Relaxed structures from a DFT study of these cases:
- a 2-atom Zn cluster on bare β-Mo2N(001)
- a single Zn adatom on bare β-Mo2N(001)
- a 3-atom Zn cluster on bare β-Mo2N(001)
- a 4-atom Zn cluster on bare β-Mo2N(001)
- a 5-atom Zn cluster on bare β-Mo2N(001)
- a 6-atom Zn cluster on bare β-Mo2N(001)

They can include metastable forms and reference structures, such as a clean host or a free molecule. Learned potentials proposed many of the starting structures, and made any amorphous part.

A slab (Mo64N32Zn3), relaxed in PBEsol with the first 48 atoms held:
99
Lattice="12.0144 0 0 0 12.0144 0 0 0 24.9" pbc="T T F"
Mo 3.004 0 2
Mo 9.011 0 2
Mo 0 3.004 2
Mo 6.007 3.004 2
Mo 3.004 6.007 2
Mo 9.011 6.007 2
Mo 0 9.011 2
Mo 6.007 9.011 2
N 4.505 1.502 2.11
N 10.513 1.502 2.11
N 1.502 4.505 2.11
N 7.509 4.505 2.11
N 4.505 7.509 2.11
N 10.513 7.509 2.11
N 1.502 10.513 2.11
N 7.509 10.513 2.11
Mo 0 0 2.221
Mo 6.007 0 2.221
Mo 3.004 3.004 2.221
Mo 9.011 3.004 2.221
Mo 0 6.007 2.221
Mo 6.007 6.007 2.221
Mo 3.004 9.011 2.221
Mo 9.011 9.011 2.221
Mo 1.502 1.502 3.975
Mo 7.509 1.502 3.975
Mo 4.505 4.505 3.975
Mo 10.513 4.505 3.975
Mo 1.502 7.509 3.975
Mo 7.509 7.509 3.975
Mo 4.505 10.513 3.975
Mo 10.513 10.513 3.975
N 3.004 0 4.085
N 9.011 0 4.085
N 0 3.004 4.085
N 6.007 3.004 4.085
N 3.004 6.007 4.085
N 9.011 6.007 4.085
N 0 9.011 4.085
N 6.007 9.011 4.085
Mo 4.505 1.502 4.196
Mo 10.513 1.502 4.196
Mo 1.502 4.505 4.196
Mo 7.509 4.505 4.196
Mo 4.505 7.509 4.196
Mo 10.513 7.509 4.196
Mo 1.502 10.513 4.196
Mo 7.509 10.513 4.196
Mo 6.007 6.007 5.958
Mo 6.007 0 6.134
N 1.501 1.508 6.061
N 7.508 1.501 6.066
N 4.508 4.498 6.052
N 10.514 4.5 6.056
N 1.501 7.514 6.056
N 7.507 7.517 6.052
N 4.507 10.514 6.066
N 10.513 10.507 6.061
Mo 0 0 6.153
Mo 3.02 3.013 6.175
Mo 9.014 2.977 6.155
Mo 0 6.007 6.159
Mo 2.989 6.001 6.248
Mo 9.026 6.013 6.248
Mo 3.001 9.037 6.154
Mo 8.995 9.002 6.175
Mo 9.02 0.004 6.264
Mo 5.977 2.984 6.269
Mo 12.007 3.001 6.271
Mo 0.008 9.014 6.27
Mo 6.037 9.03 6.269
Mo 2.995 12.01 6.264
Mo 10.52 1.491 7.946
Mo 1.478 4.518 7.936
N 6.007 6.007 7.947
Mo 10.537 7.496 7.936
Mo 1.494 10.523 7.946
Mo 1.499 1.485 8.029
Mo 4.545 1.536 8.013
Mo 7.514 4.523 7.958
Mo 10.5 4.524 8.023
Mo 1.515 7.49 8.023
Mo 4.501 7.491 7.958
Mo 7.469 10.479 8.013
Mo 10.516 10.53 8.029
Mo 7.504 1.549 8.067
Mo 4.404 4.481 8.061
Mo 7.61 7.534 8.061
Mo 4.511 10.466 8.067
N 6.007 0 8.216
N 0 0 8.332
N 2.924 2.996 8.32
N 9.072 2.992 8.289
N 0 6.007 8.328
N 2.942 9.022 8.289
N 9.091 9.018 8.32
Zn 6.022 3.16 9.658
Zn 5.992 8.854 9.658
Zn 6.007 6.007 10.023

A slab (Mo64N32Zn3), relaxed in PBEsol with the first 48 atoms held:
99
Lattice="12.0144 0 0 0 12.0144 0 0 0 24.9" pbc="T T F"
Mo 3.004 0 2
Mo 9.011 0 2
Mo 0 3.004 2
Mo 6.007 3.004 2
Mo 3.004 6.007 2
Mo 9.011 6.007 2
Mo 0 9.011 2
Mo 6.007 9.011 2
N 4.505 1.502 2.11
N 10.513 1.502 2.11
N 1.502 4.505 2.11
N 7.509 4.505 2.11
N 4.505 7.509 2.11
N 10.513 7.509 2.11
N 1.502 10.513 2.11
N 7.509 10.513 2.11
Mo 0 0 2.221
Mo 6.007 0 2.221
Mo 3.004 3.004 2.221
Mo 9.011 3.004 2.221
Mo 0 6.007 2.221
Mo 6.007 6.007 2.221
Mo 3.004 9.011 2.221
Mo 9.011 9.011 2.221
Mo 1.502 1.502 3.975
Mo 7.509 1.502 3.975
Mo 4.505 4.505 3.975
Mo 10.513 4.505 3.975
Mo 1.502 7.509 3.975
Mo 7.509 7.509 3.975
Mo 4.505 10.513 3.975
Mo 10.513 10.513 3.975
N 3.004 0 4.085
N 9.011 0 4.085
N 0 3.004 4.085
N 6.007 3.004 4.085
N 3.004 6.007 4.085
N 9.011 6.007 4.085
N 0 9.011 4.085
N 6.007 9.011 4.085
Mo 4.505 1.502 4.196
Mo 10.513 1.502 4.196
Mo 1.502 4.505 4.196
Mo 7.509 4.505 4.196
Mo 4.505 7.509 4.196
Mo 10.513 7.509 4.196
Mo 1.502 10.513 4.196
Mo 7.509 10.513 4.196
Mo -0.001 6.006 5.973
N 1.501 7.509 6.038
N 1.502 1.502 6.051
N 7.511 1.503 6.062
N 4.505 4.503 6.07
N 10.508 4.501 6.06
N 7.51 7.509 6.051
N 4.502 10.509 6.061
N 10.51 10.512 6.069
Mo 3.022 3.001 6.155
Mo 9.028 3.021 6.186
Mo 6 5.998 6.151
Mo 2.998 9.005 6.156
Mo 9.008 9.03 6.155
Mo 6.005 12.012 6.153
Mo 12.005 12.007 6.151
Mo 3.012 0.018 6.266
Mo 9.007 0.006 6.267
Mo 6.013 2.999 6.267
Mo 12.006 2.996 6.264
Mo 3.029 6.033 6.257
Mo 9.003 6 6.264
Mo 0.025 9.036 6.257
Mo 6.025 9.02 6.266
Mo 4.508 1.489 7.945
Mo 10.509 1.499 7.943
Mo 7.506 4.502 7.943
Mo 7.496 10.515 7.945
Mo 1.505 1.516 8.021
Mo 7.511 1.504 8.031
Mo 1.482 4.508 7.972
N 12.009 6.002 7.972
Mo 4.494 7.464 8.001
Mo 7.524 7.512 8.02
Mo 10.515 7.489 7.971
Mo 1.457 10.502 8.001
Mo 4.535 10.542 8.026
Mo 4.471 4.526 8.068
Mo 10.468 4.461 8.055
Mo 1.598 7.605 8.053
Mo 10.534 10.479 8.068
N 6.025 0.018 8.334
N 11.998 0.044 8.272
N 3.024 2.95 8.287
N 6.051 5.99 8.272
N 8.957 9.031 8.287
N 3.079 9.086 8.273
N 8.994 2.987 8.36
Zn 2.889 5.995 9.671
Zn 12.002 8.896 9.671
Zn 0.166 6.172 10.043

A slab (Mo64N32Zn3), relaxed in PBEsol with the first 48 atoms held:
99
Lattice="12.0144 0 0 0 12.0144 0 0 0 24.9" pbc="T T F"
Mo 3.004 0 2
Mo 9.011 0 2
Mo 0 3.004 2
Mo 6.007 3.004 2
Mo 3.004 6.007 2
Mo 9.011 6.007 2
Mo 0 9.011 2
Mo 6.007 9.011 2
N 4.505 1.502 2.11
N 10.513 1.502 2.11
N 1.502 4.505 2.11
N 7.509 4.505 2.11
N 4.505 7.509 2.11
N 10.513 7.509 2.11
N 1.502 10.513 2.11
N 7.509 10.513 2.11
Mo 0 0 2.221
Mo 6.007 0 2.221
Mo 3.004 3.004 2.221
Mo 9.011 3.004 2.221
Mo 0 6.007 2.221
Mo 6.007 6.007 2.221
Mo 3.004 9.011 2.221
Mo 9.011 9.011 2.221
Mo 1.502 1.502 3.975
Mo 7.509 1.502 3.975
Mo 4.505 4.505 3.975
Mo 10.513 4.505 3.975
Mo 1.502 7.509 3.975
Mo 7.509 7.509 3.975
Mo 4.505 10.513 3.975
Mo 10.513 10.513 3.975
N 3.004 0 4.085
N 9.011 0 4.085
N 0 3.004 4.085
N 6.007 3.004 4.085
N 3.004 6.007 4.085
N 9.011 6.007 4.085
N 0 9.011 4.085
N 6.007 9.011 4.085
Mo 4.505 1.502 4.196
Mo 10.513 1.502 4.196
Mo 1.502 4.505 4.196
Mo 7.509 4.505 4.196
Mo 4.505 7.509 4.196
Mo 10.513 7.509 4.196
Mo 1.502 10.513 4.196
Mo 7.509 10.513 4.196
Mo 9.017 3 5.991
N 10.512 4.508 6.048
N 1.505 1.495 6.06
N 7.505 1.496 6.059
N 4.505 4.504 6.055
N 1.496 7.508 6.064
N 7.509 7.511 6.067
N 4.502 10.519 6.066
N 10.513 10.512 6.059
Mo 6.017 0.018 6.186
Mo 3.007 3.001 6.161
Mo 6.003 6.029 6.152
Mo 11.999 6 6.169
Mo 2.995 9.016 6.159
Mo 9.003 9.005 6.155
Mo 12.012 12.011 6.166
Mo 0.014 3.005 6.258
Mo 5.991 2.983 6.259
Mo 3.008 6.007 6.269
Mo 9.038 6.026 6.266
Mo 0.007 9.021 6.271
Mo 6.006 9.019 6.266
Mo 3.001 12.013 6.276
Mo 9.005 12.01 6.274
Mo 4.498 1.506 7.947
Mo 1.522 4.497 7.942
Mo 7.513 4.501 7.948
Mo 4.492 7.517 7.942
Mo 1.501 10.506 7.948
Mo 1.484 1.509 8.032
Mo 10.498 1.51 7.969
N 9.017 2.993 7.989
Mo 4.517 4.498 8.025
Mo 1.524 7.517 8.034
Mo 10.477 7.482 8.012
Mo 4.518 10.503 8.038
Mo 7.504 10.51 7.951
Mo 10.527 10.537 8.032
Mo 7.472 1.467 8.059
Mo 10.594 4.547 8.06
Mo 7.525 7.472 8.07
N 3.009 2.997 8.32
N 0.07 6.023 8.307
N 5.956 6.022 8.278
N 3.004 9.027 8.331
N 9.002 9.05 8.27
N 0.015 12.01 8.325
N 5.986 12.008 8.356
Zn 9.014 5.938 9.708
Zn 9.042 3.205 10.087
Zn 8.789 5.046 12.008

A slab (Mo64N32Zn3), relaxed in r2SCAN+rVV10 with the first 48 atoms held:
99
Lattice="12.0144 0 0 0 12.0144 0 0 0 24.9" pbc="T T F"
Mo 3.004 0 2
Mo 9.011 0 2
Mo 0 3.004 2
Mo 6.007 3.004 2
Mo 3.004 6.007 2
Mo 9.011 6.007 2
Mo 0 9.011 2
Mo 6.007 9.011 2
N 4.505 1.502 2.11
N 10.513 1.502 2.11
N 1.502 4.505 2.11
N 7.509 4.505 2.11
N 4.505 7.509 2.11
N 10.513 7.509 2.11
N 1.502 10.513 2.11
N 7.509 10.513 2.11
Mo 0 0 2.221
Mo 6.007 0 2.221
Mo 3.004 3.004 2.221
Mo 9.011 3.004 2.221
Mo 0 6.007 2.221
Mo 6.007 6.007 2.221
Mo 3.004 9.011 2.221
Mo 9.011 9.011 2.221
Mo 1.502 1.502 3.975
Mo 7.509 1.502 3.975
Mo 4.505 4.505 3.975
Mo 10.513 4.505 3.975
Mo 1.502 7.509 3.975
Mo 7.509 7.509 3.975
Mo 4.505 10.513 3.975
Mo 10.513 10.513 3.975
N 3.004 0 4.085
N 9.011 0 4.085
N 0 3.004 4.085
N 6.007 3.004 4.085
N 3.004 6.007 4.085
N 9.011 6.007 4.085
N 0 9.011 4.085
N 6.007 9.011 4.085
Mo 4.505 1.502 4.196
Mo 10.513 1.502 4.196
Mo 1.502 4.505 4.196
Mo 7.509 4.505 4.196
Mo 4.505 7.509 4.196
Mo 10.513 7.509 4.196
Mo 1.502 10.513 4.196
Mo 7.509 10.513 4.196
Mo 12.013 6.006 5.953
N 1.5 1.5 6.063
N 7.511 1.504 6.08
N 4.504 4.501 6.085
N 10.51 4.503 6.078
N 1.494 7.501 6.053
N 7.508 7.507 6.063
N 4.497 10.504 6.078
N 10.508 10.511 6.085
Mo 3.023 3 6.169
Mo 9.032 3.025 6.211
Mo 5.999 5.997 6.165
Mo 2.993 9.001 6.175
Mo 9.008 9.03 6.168
Mo 6.004 12.011 6.174
Mo 12.004 12.007 6.165
Mo 3.012 0.018 6.297
Mo 9.004 0.007 6.299
Mo 6.015 2.996 6.299
Mo 12.003 2.992 6.294
Mo 3.034 6.036 6.29
Mo 8.999 5.996 6.294
Mo 0.029 9.041 6.29
Mo 6.026 9.02 6.297
Mo 1.506 1.519 8.048
Mo 4.508 1.49 7.967
Mo 10.507 1.498 7.966
Mo 1.476 4.51 7.99
Mo 7.505 4.5 7.966
N 12.011 6.003 7.963
Mo 4.492 7.462 8.036
Mo 7.527 7.513 8.047
Mo 10.517 7.483 7.99
Mo 1.454 10.499 8.036
Mo 7.497 10.515 7.967
Mo 7.511 1.503 8.064
Mo 4.463 4.536 8.101
Mo 10.458 4.451 8.091
Mo 1.614 7.622 8.081
Mo 10.543 10.471 8.101
Mo 4.546 10.553 8.057
N 11.998 0.048 8.303
N 3.028 2.947 8.319
N 6.055 5.991 8.303
N 8.955 9.035 8.319
N 3.097 9.104 8.311
N 6.033 0.026 8.384
N 8.986 2.979 8.415
Zn 2.871 5.992 9.714
Zn 11.999 8.878 9.713
Zn 0.169 6.176 10.047

A slab (Mo64N32Zn3), relaxed in RPBE with the first 48 atoms held:
99
Lattice="12.0144 0 0 0 12.0144 0 0 0 24.9" pbc="T T F"
Mo 3.004 0 2
Mo 9.011 0 2
Mo 0 3.004 2
Mo 6.007 3.004 2
Mo 3.004 6.007 2
Mo 9.011 6.007 2
Mo 0 9.011 2
Mo 6.007 9.011 2
N 4.505 1.502 2.11
N 10.513 1.502 2.11
N 1.502 4.505 2.11
N 7.509 4.505 2.11
N 4.505 7.509 2.11
N 10.513 7.509 2.11
N 1.502 10.513 2.11
N 7.509 10.513 2.11
Mo 0 0 2.221
Mo 6.007 0 2.221
Mo 3.004 3.004 2.221
Mo 9.011 3.004 2.221
Mo 0 6.007 2.221
Mo 6.007 6.007 2.221
Mo 3.004 9.011 2.221
Mo 9.011 9.011 2.221
Mo 1.502 1.502 3.975
Mo 7.509 1.502 3.975
Mo 4.505 4.505 3.975
Mo 10.513 4.505 3.975
Mo 1.502 7.509 3.975
Mo 7.509 7.509 3.975
Mo 4.505 10.513 3.975
Mo 10.513 10.513 3.975
N 3.004 0 4.085
N 9.011 0 4.085
N 0 3.004 4.085
N 6.007 3.004 4.085
N 3.004 6.007 4.085
N 9.011 6.007 4.085
N 0 9.011 4.085
N 6.007 9.011 4.085
Mo 4.505 1.502 4.196
Mo 10.513 1.502 4.196
Mo 1.502 4.505 4.196
Mo 7.509 4.505 4.196
Mo 4.505 7.509 4.196
Mo 10.513 7.509 4.196
Mo 1.502 10.513 4.196
Mo 7.509 10.513 4.196
N 1.502 1.502 6.117
N 7.514 1.507 6.132
N 4.505 4.504 6.138
N 10.511 4.503 6.123
Mo 0.003 6.01 6.077
N 1.505 7.512 6.095
N 7.509 7.509 6.117
N 4.502 10.509 6.13
N 10.511 10.512 6.138
Mo 3.02 3.007 6.248
Mo 5.998 5.997 6.245
Mo 9.014 9.028 6.248
Mo 6.006 12.013 6.245
Mo 12.005 12.006 6.245
Mo 0.001 3.001 6.349
Mo 9.03 3.022 6.273
Mo 3.025 6.027 6.343
Mo 9.008 6.008 6.349
Mo 0.02 9.032 6.343
Mo 2.994 9.002 6.252
Mo 6.022 9.02 6.35
Mo 3.013 0.015 6.35
Mo 9.008 0.009 6.355
Mo 6.016 3.001 6.355
Mo 1.506 1.511 8.124
Mo 4.508 1.489 8.065
Mo 7.508 1.501 8.141
Mo 10.508 1.501 8.062
Mo 1.489 4.505 8.097
Mo 7.508 4.501 8.062
N 12.012 6.005 8.117
Mo 4.49 7.466 8.122
Mo 7.519 7.513 8.124
Mo 10.512 7.496 8.097
Mo 1.459 10.497 8.122
Mo 4.538 10.545 8.133
Mo 7.496 10.515 8.065
Mo 4.472 4.534 8.18
Mo 10.465 4.458 8.159
Mo 1.581 7.589 8.157
Mo 10.541 10.479 8.18
N 12 0.048 8.422
N 3.024 2.95 8.438
N 6.055 5.993 8.422
N 8.957 9.031 8.438
N 3.076 9.083 8.415
N 6.026 0.018 8.494
N 8.991 2.983 8.511
Zn 2.886 5.998 9.931
Zn 12.005 8.893 9.931
Zn 0.093 6.1 10.309

A slab (Mo64N32Zn3, net moment 0.4 μB), relaxed in r2SCAN+rVV10 with the first 48 atoms held:
99
Lattice="12.0144 0 0 0 12.0144 0 0 0 24.9" pbc="T T F"
Mo 3.004 0 2
Mo 9.011 0 2
Mo 0 3.004 2
Mo 6.007 3.004 2
Mo 3.004 6.007 2
Mo 9.011 6.007 2
Mo 0 9.011 2
Mo 6.007 9.011 2
N 4.505 1.502 2.11
N 10.513 1.502 2.11
N 1.502 4.505 2.11
N 7.509 4.505 2.11
N 4.505 7.509 2.11
N 10.513 7.509 2.11
N 1.502 10.513 2.11
N 7.509 10.513 2.11
Mo 0 0 2.221
Mo 6.007 0 2.221
Mo 3.004 3.004 2.221
Mo 9.011 3.004 2.221
Mo 0 6.007 2.221
Mo 6.007 6.007 2.221
Mo 3.004 9.011 2.221
Mo 9.011 9.011 2.221
Mo 1.502 1.502 3.975
Mo 7.509 1.502 3.975
Mo 4.505 4.505 3.975
Mo 10.513 4.505 3.975
Mo 1.502 7.509 3.975
Mo 7.509 7.509 3.975
Mo 4.505 10.513 3.975
Mo 10.513 10.513 3.975
N 3.004 0 4.085
N 9.011 0 4.085
N 0 3.004 4.085
N 6.007 3.004 4.085
N 3.004 6.007 4.085
N 9.011 6.007 4.085
N 0 9.011 4.085
N 6.007 9.011 4.085
Mo 4.505 1.502 4.196
Mo 10.513 1.502 4.196
Mo 1.502 4.505 4.196
Mo 7.509 4.505 4.196
Mo 4.505 7.509 4.196
Mo 10.513 7.509 4.196
Mo 1.502 10.513 4.196
Mo 7.509 10.513 4.196
Mo 9.017 2.996 5.936
N 1.506 1.493 6.068
N 7.509 1.505 6.071
N 4.503 4.502 6.075
N 10.508 4.503 6.072
Mo 5.973 6.04 6.135
N 1.488 7.509 6.077
N 7.508 7.508 6.075
N 4.503 10.525 6.077
N 10.518 10.503 6.068
Mo 6.016 0.022 6.198
Mo 3.018 3.009 6.17
Mo 11.991 5.998 6.198
Mo 2.987 9.028 6.169
Mo 9.004 8.994 6.169
Mo 0.004 12.009 6.175
Mo 5.963 2.945 6.296
Mo 0.015 3.003 6.29
Mo 2.993 6.006 6.287
Mo 9.065 6.046 6.295
Mo 0.011 9.025 6.308
Mo 6.006 9.02 6.287
Mo 2.987 12.001 6.308
Mo 9.008 11.997 6.289
N 9.019 2.994 7.934
Mo 7.492 4.522 7.938
Mo 4.545 1.546 8.047
Mo 10.491 1.523 7.973
Mo 1.524 4.505 7.967
Mo 4.486 7.527 7.953
Mo 10.469 7.471 8.047
Mo 1.502 10.511 7.973
Mo 7.508 10.49 7.967
Mo 7.475 1.395 8.104
Mo 1.466 1.499 8.053
Mo 4.521 4.458 8.092
Mo 10.619 4.538 8.105
Mo 1.542 7.495 8.061
Mo 7.556 7.494 8.091
Mo 4.517 10.472 8.061
Mo 10.515 10.55 8.053
N 5.931 6.084 8.236
N 2.965 2.994 8.315
N 9.02 9.049 8.314
N 0.076 6.035 8.368
N 2.982 9.031 8.377
N 5.978 11.937 8.368
N 0.007 12.008 8.364
Zn 6.165 3.05 9.691
Zn 8.963 5.846 9.687
Zn 8.874 3.129 10.025

A slab (Mo64N32Zn3), relaxed in RPBE with the first 48 atoms held:
99
Lattice="12.0144 0 0 0 12.0144 0 0 0 24.9" pbc="T T F"
Mo 3.004 0 2
Mo 9.011 0 2
Mo 0 3.004 2
Mo 6.007 3.004 2
Mo 3.004 6.007 2
Mo 9.011 6.007 2
Mo 0 9.011 2
Mo 6.007 9.011 2
N 4.505 1.502 2.11
N 10.513 1.502 2.11
N 1.502 4.505 2.11
N 7.509 4.505 2.11
N 4.505 7.509 2.11
N 10.513 7.509 2.11
N 1.502 10.513 2.11
N 7.509 10.513 2.11
Mo 0 0 2.221
Mo 6.007 0 2.221
Mo 3.004 3.004 2.221
Mo 9.011 3.004 2.221
Mo 0 6.007 2.221
Mo 6.007 6.007 2.221
Mo 3.004 9.011 2.221
Mo 9.011 9.011 2.221
Mo 1.502 1.502 3.975
Mo 7.509 1.502 3.975
Mo 4.505 4.505 3.975
Mo 10.513 4.505 3.975
Mo 1.502 7.509 3.975
Mo 7.509 7.509 3.975
Mo 4.505 10.513 3.975
Mo 10.513 10.513 3.975
N 3.004 0 4.085
N 9.011 0 4.085
N 0 3.004 4.085
N 6.007 3.004 4.085
N 3.004 6.007 4.085
N 9.011 6.007 4.085
N 0 9.011 4.085
N 6.007 9.011 4.085
Mo 4.505 1.502 4.196
Mo 10.513 1.502 4.196
Mo 1.502 4.505 4.196
Mo 7.509 4.505 4.196
Mo 4.505 7.509 4.196
Mo 10.513 7.509 4.196
Mo 1.502 10.513 4.196
Mo 7.509 10.513 4.196
N 1.505 1.496 6.129
N 7.506 1.497 6.122
Mo 9.016 3.005 6.086
N 4.506 4.506 6.123
N 10.514 4.51 6.106
N 1.496 7.507 6.135
N 7.511 7.51 6.136
N 4.505 10.52 6.138
N 10.512 10.511 6.125
Mo 6.011 6.024 6.248
Mo 6.018 0.018 6.276
Mo 12.008 0.001 6.255
Mo 0.01 3.003 6.345
Mo 3.006 3.003 6.253
Mo 6 2.994 6.346
Mo 11.996 5.999 6.262
Mo 2.996 9.016 6.253
Mo 9.001 9.004 6.251
Mo 3.003 -0.001 6.363
Mo 3.006 6.006 6.356
Mo 9.032 6.023 6.356
Mo 0.004 9.018 6.358
Mo 6.007 9.021 6.357
Mo 9.009 12.012 6.361
Mo 1.488 1.508 8.138
Mo 4.499 1.507 8.061
Mo 10.502 1.502 8.086
N 9.017 2.994 8.121
Mo 1.521 4.497 8.059
Mo 4.513 4.495 8.131
Mo 7.518 4.507 8.077
Mo 1.524 7.522 8.143
Mo 4.492 7.518 8.061
Mo 10.475 7.478 8.132
Mo 1.501 10.505 8.065
Mo 4.515 10.501 8.149
Mo 7.502 10.512 8.069
Mo 10.531 10.533 8.137
Mo 7.467 1.465 8.162
Mo 10.579 4.546 8.165
Mo 7.528 7.474 8.181
N 5.954 6.02 8.429
N 9.004 9.055 8.417
N 3.009 2.996 8.476
N 0.071 6.022 8.453
N 3.004 9.028 8.493
N 0.018 12.009 8.479
N 5.981 12.007 8.508
Zn 9.02 5.941 9.975
Zn 9.062 3.14 10.346
Zn 8.864 5.095 12.443

A slab (Mo64N32Zn4), relaxed in PBEsol with the first 48 atoms held:
100
Lattice="12.0144 0 0 0 12.0144 0 0 0 24.9" pbc="T T F"
Mo 3.004 0 2
Mo 9.011 0 2
Mo 0 3.004 2
Mo 6.007 3.004 2
Mo 3.004 6.007 2
Mo 9.011 6.007 2
Mo 0 9.011 2
Mo 6.007 9.011 2
N 4.505 1.502 2.11
N 10.513 1.502 2.11
N 1.502 4.505 2.11
N 7.509 4.505 2.11
N 4.505 7.509 2.11
N 10.513 7.509 2.11
N 1.502 10.513 2.11
N 7.509 10.513 2.11
Mo 0 0 2.221
Mo 6.007 0 2.221
Mo 3.004 3.004 2.221
Mo 9.011 3.004 2.221
Mo 0 6.007 2.221
Mo 6.007 6.007 2.221
Mo 3.004 9.011 2.221
Mo 9.011 9.011 2.221
Mo 1.502 1.502 3.975
Mo 7.509 1.502 3.975
Mo 4.505 4.505 3.975
Mo 10.513 4.505 3.975
Mo 1.502 7.509 3.975
Mo 7.509 7.509 3.975
Mo 4.505 10.513 3.975
Mo 10.513 10.513 3.975
N 3.004 0 4.085
N 9.011 0 4.085
N 0 3.004 4.085
N 6.007 3.004 4.085
N 3.004 6.007 4.085
N 9.011 6.007 4.085
N 0 9.011 4.085
N 6.007 9.011 4.085
Mo 4.505 1.502 4.196
Mo 10.513 1.502 4.196
Mo 1.502 4.505 4.196
Mo 7.509 4.505 4.196
Mo 4.505 7.509 4.196
Mo 10.513 7.509 4.196
Mo 1.502 10.513 4.196
Mo 7.509 10.513 4.196
Mo 2.998 9.013 5.941
N 4.504 10.514 6.042
N 10.509 10.52 6.049
N 1.499 1.503 6.065
N 7.51 1.494 6.057
Mo 3 3.005 6.135
Mo 9.016 2.995 6.149
N 4.505 4.505 6.057
N 10.517 4.506 6.058
Mo 6.034 5.979 6.139
N 1.502 7.504 6.052
N 7.51 7.506 6.061
Mo 8.999 9.004 6.15
Mo 12.01 0.025 6.154
Mo 0.022 6.02 6.177
Mo 6.04 9.043 6.249
Mo 11.995 9.007 6.249
Mo 5.998 12.004 6.16
Mo 3.026 0.022 6.257
Mo 9.027 0.009 6.268
Mo 6.013 3.008 6.257
Mo 12.002 2.998 6.264
Mo 2.967 5.978 6.261
Mo 9.016 6.004 6.261
Mo 10.504 1.507 7.95
Mo 7.523 4.485 7.942
Mo 10.494 7.51 7.941
N 2.994 9.016 7.929
Mo 4.462 1.483 8.006
Mo 7.519 1.538 8.023
Mo 1.543 4.544 8.013
Mo 10.497 4.504 8.025
Mo 4.513 7.514 7.952
Mo 1.506 10.492 7.964
Mo 7.494 10.467 8.003
Mo 10.531 10.503 8.016
Mo 1.514 1.455 8.063
Mo 4.483 4.532 8.055
Mo 1.411 7.48 8.066
Mo 7.489 7.545 8.058
Mo 4.594 10.59 8.065
N 2.992 3.008 8.225
N 6.078 5.943 8.239
N 11.955 0.014 8.29
N 6.082 0.062 8.277
N 9.029 3.003 8.335
N 11.945 5.994 8.323
N 9.047 9.004 8.28
Zn 3.04 6.16 9.657
Zn 5.885 8.975 9.672
Zn 2.986 11.874 9.674
Zn 3.075 9.019 10.013

A slab (Mo64N32Zn4), relaxed in PBEsol with the first 48 atoms held:
100
Lattice="12.0144 0 0 0 12.0144 0 0 0 24.9" pbc="T T F"
Mo 3.004 0 2
Mo 9.011 0 2
Mo 0 3.004 2
Mo 6.007 3.004 2
Mo 3.004 6.007 2
Mo 9.011 6.007 2
Mo 0 9.011 2
Mo 6.007 9.011 2
N 4.505 1.502 2.11
N 10.513 1.502 2.11
N 1.502 4.505 2.11
N 7.509 4.505 2.11
N 4.505 7.509 2.11
N 10.513 7.509 2.11
N 1.502 10.513 2.11
N 7.509 10.513 2.11
Mo 0 0 2.221
Mo 6.007 0 2.221
Mo 3.004 3.004 2.221
Mo 9.011 3.004 2.221
Mo 0 6.007 2.221
Mo 6.007 6.007 2.221
Mo 3.004 9.011 2.221
Mo 9.011 9.011 2.221
Mo 1.502 1.502 3.975
Mo 7.509 1.502 3.975
Mo 4.505 4.505 3.975
Mo 10.513 4.505 3.975
Mo 1.502 7.509 3.975
Mo 7.509 7.509 3.975
Mo 4.505 10.513 3.975
Mo 10.513 10.513 3.975
N 3.004 0 4.085
N 9.011 0 4.085
N 0 3.004 4.085
N 6.007 3.004 4.085
N 3.004 6.007 4.085
N 9.011 6.007 4.085
N 0 9.011 4.085
N 6.007 9.011 4.085
Mo 4.505 1.502 4.196
Mo 10.513 1.502 4.196
Mo 1.502 4.505 4.196
Mo 7.509 4.505 4.196
Mo 4.505 7.509 4.196
Mo 10.513 7.509 4.196
Mo 1.502 10.513 4.196
Mo 7.509 10.513 4.196
Mo 6.008 0.004 6.023
Mo 6.007 6.004 6.022
N 1.506 1.502 6.062
N 7.505 1.501 6.05
N 4.509 4.507 6.05
N 10.508 4.505 6.061
N 1.502 7.517 6.067
N 7.512 7.512 6.063
N 4.503 10.51 6.064
N 10.512 10.505 6.067
Mo 3.019 3.016 6.163
Mo 8.995 2.991 6.163
Mo 12.009 6.013 6.162
Mo 3.021 9.025 6.189
Mo 8.993 8.997 6.189
Mo 0.005 12.009 6.162
Mo 0 3.004 6.265
Mo 6.007 3.004 6.254
Mo 2.996 6.013 6.263
Mo 9.029 6.031 6.263
Mo 0 9.011 6.28
Mo 6.007 9.011 6.287
Mo 2.986 11.991 6.263
Mo 9.018 12.008 6.263
Mo 10.536 1.493 7.935
Mo 1.478 4.514 7.935
Mo 10.525 7.503 7.947
Mo 1.489 10.519 7.948
Mo 1.485 1.486 8.027
Mo 4.51 1.504 7.977
Mo 7.505 4.503 7.977
Mo 10.529 4.521 8.027
N 6.004 6.017 8.036
Mo 1.518 7.502 8.034
Mo 4.519 7.489 7.981
Mo 7.496 10.533 7.981
Mo 10.496 10.52 8.034
N 6.011 12.004 8.038
Mo 7.585 1.58 8.062
Mo 4.428 4.427 8.062
Mo 7.552 7.559 8.057
Mo 4.462 10.463 8.057
N 2.915 2.988 8.307
N 9.099 3.019 8.306
N 0.005 6.022 8.336
N 12.009 12 8.336
N 2.977 9.004 8.351
N 9.038 9.018 8.351
Zn 6.008 3.008 9.7
Zn 6.138 0.411 10.117
Zn 5.865 5.608 10.115
Zn 6.007 2.946 12.158
